| Crystal | Symmetry | Case | Functional | Remark | Critical defect concentration for a 10% drop in κL at 300 K [cm^-3] | Critical defect concentration for a 50% drop in κL at 300 K [cm^-3] |
|---|---|---|---|---|---|---|
| zinc-blende boron phosphide | F-43m | H substitutional on P, off-centre H configuration with q = +2, phonon–electron scattering omitted | r²SCAN + T-matrix and Boltzmann transport | this method missed its lab check on dopants that give free carriers | 2.2e+18 | 2.9e+19 |